{"compound": "Nb4CN", "space_group": "Cmmm", "system": "lattice fixed to that of Hf4CN", "method": "MS1", "density of states within about 0.2 eV of the Fermi level [states/eV per atom]": 0.729}
{"compound": "InScCu2O2Te2", "space_group": "P4mm", "method": "HSE06", "density of states within about 0.2 eV of the Fermi level [states/eV per atom]": 0.201, "elastic constant C11 [GPa]": 125.6, "elastic constant C12 [GPa]": 61.67, "elastic constant C13 [GPa]": 33.26, "elastic constant C33 [GPa]": 104.5, "elastic constant C44 [GPa]": -2.64}
{"compound": "MgMnNi4Au2N2", "space_group": "I4/mmm", "system": "-1% biaxial strain parallel to (100)", "method": "r2SCAN", "remark": "not the ground state", "density of states within about 0.2 eV of the Fermi level [states/eV per atom]": 0.455, "spin polarisation near the Fermi level [%]": -3.58, "largest spin moment on one atom [μB]": 3.194, "energy relative to the unstrained cell [meV/atom]": 2.059, "mean in-plane stress, positive in tension [GPa]": -2.912}
{"compound": "SrAg2InGe", "space_group": "Imm2", "method": "r2SCAN", "density of states within about 0.2 eV of the Fermi level [states/eV per atom]": 0.374}